First-principles data

Crystal  Space group  System  Functional  Remark  Result  experiment
triclinic Cd₂B₉N₉  P1̄  -  r2SCAN meta-GGA  -  formation energy -1.2 eV/atom  -
Ge2S3  P63/mmc  -  vdW-DF-cx  -  formation energy -0.3 eV/atom  -
tetragonal ZnHgI₄  I4̄  -  DFT-LDA  -  calculated least direct gap 1.62 eV  -
monoclinic GaCdAgTe₃  Cm  -  r²SCAN+rVV10  -  calculated band gap 0.3 eV  -
orthorhombic HgCs₂Ge  Cmcm  -  r2SCAN meta-GGA  -  formation energy -0.3 eV/atom  -
orthorhombic MoWO₂S₂  Pmc2₁  temperature: 300  r²SCAN+rVV10  -  lattice thermal conductivity along c at 300 K by the Boltzmann equation in r2SCAN 4.69 W/(m K)  -
cubic GaCoTaLi  F4̄3m  -  r²SCAN+rVV10  -  magnetic moment 0.0 μB/atom  -
rhombohedral Y₂O₃  R3̄c  temperature: 300  r2SCAN meta-GGA  -  lattice thermal conductivity in its best direction at 300 K by the Boltzmann equation in r2SCAN 13.73 W/(m K); mean lattice thermal conductivity with one isotope of each element at 300 K by the Boltzmann equation in r2SCAN 13.36 W/(m K); share of the heat-carrying phonons' scattering that is by four-phonon collisions at 300 K by the Boltzmann equation in r2SCAN 3.0 %; free path beyond which half of the heat is carried at 300 K by the Boltzmann equation in r2SCAN 92.2 nm; lattice thermal conductivity along a at 300 K by the Boltzmann equation in r2SCAN 13.73 W/(m K); lattice thermal conductivity along b at 300 K by the Boltzmann equation in r2SCAN 13.73 W/(m K)  Y2O3 (cubic, Ia-3): thermal conductivity = 14 W/(m K) (polycrystal, 300 K)
tetragonal GeSi₇C₈  P4̄m2  -  HSE06 hybrid DFT  -  formation energy -0.2 eV/atom  -
monoclinic Ti₂O₂N  C2/c  -  r2SCAN meta-GGA  -  shear modulus 101 GPa; Young's modulus 265 GPa  -
monoclinic Ba₄Bi₂Cd₂O₁₂  Cm  (201̄)-oriented surface  r2SCAN meta-GGA  may be polar  surface energy 0.9 J/m2  -
monoclinic In₄O₁₁N₂  C2/c  carriers: electrons  HSE06 hybrid DFT  -  least vertical distance from the electrons' band to the next, near its edge, in HSE06 1.71 eV; least vertical distance from the electrons' band to the next, near its edge, in HSE06, up to 5 eV 1.71 eV; limited density-of-states mass of the electrons in HSE06 0.51 mₑ  -